Formula & Space group & Theory & Volume per atom [Å³/atom] \\
\hline
InSeH & P1, triclinic & HSE06+D3(BJ) & 23.3 \\
AlInV$_2$O$_8$ & C2/m, monoclinic & PBEsol & 12.1 \\